DFT results

Calculations on olivine-type Mn2SiS4 in Pnma with r2SCAN yield a B0 of 61 GPa. Calculations on PSe4Th5 in C2/m with r2SCAN yield a B0 of 105 GPa. Calculations on O7Si2SrTi in P21/c with r²SCAN+rVV10 yield a B0 of 125 GPa. With r²SCAN+rVV10, we obtain for MgP2Zn2 in P-3m1 a B0 of 82 GPa. Calculations on GeIn4S4 in Pa-3 with r2SCAN yield a B0 of 33 GPa. Calculations on Sr3SbAs in P21/c with r²SCAN+rVV10 yield a B0 of 34 GPa. With r²SCAN+rVV10, we obtain for Pb3GeI8 in R-3m a B0 of 15 GPa. With r2SCAN, we obtain for Pd13Sn2 in P-1 a B0 of 177 GPa. Calculations on S3Ti in P21/m with r²SCAN+D4 yield a B0 of 41 GPa. With r2SCAN, we obtain for C5HfZr5 in C2/m a B0 of 203 GPa. With r²SCAN+rVV10, we obtain for BaO3Sr2 in P-3m1 a B0 of 90 GPa. Calculations on 1T-PtS2 with r²SCAN+rVV10 yield a B0 of 50 GPa. With r2SCAN, we obtain for Mo16Ni31Sn in Fmm2 a B0 of 249 GPa. With r2SCAN, we obtain for Ga2Hf in I41/amd a B0 of 115 GPa. With r2SCAN, we obtain for Li2VO3 in C2/m a B0 of 115 GPa. With r2SCAN, we obtain for AcSrTl2 in Fm-3m a B0 of 38 GPa. With r2SCAN, we obtain for ι-Ce7O12 a B0 of 146 GPa. With r²SCAN+U, we obtain for BaCoO2 in P3121 a B0 of 91 GPa. Calculations on Ba2GeS4 in P21/m with r2SCAN yield a B0 of 31 GPa. With r²SCAN+rVV10, we obtain for O2Sm2Te in I4/mmm a B0 of 86 GPa. Calculations on As4Rb2SiZn3 in Ibam with r²SCAN+rVV10 yield a B0 of 36 GPa. With r2SCAN, we obtain for O8Sn3Zn2 in P63mc a B0 of 141 GPa. With r2SCAN, we obtain for BiScSe3 in P21/m a B0 of 18 GPa. Calculations on Al8IrY2 in P4/mmm with r2SCAN yield a B0 of 96 GPa.